Computed values

Q: What does WC give for Ti2CoS3 (P6322) (remark: not the ground state; doubtful: it includes the strain energy of another functional's geometry)?
A: The alloy formation enthalpy from the P63/mmc parent compounds TiS and CoS is 127.3 meV atom⁻¹.

Task: estimate the GGA-PBEsol result for TiCo₅S₆ (P3̄1m, trigonal) (remark: doubtful: the cell and its end members may not have kept one structure).
Answer: alloy formation enthalpy from the P63/mmc parent compounds TiS and CoS 29.79 meV atom⁻¹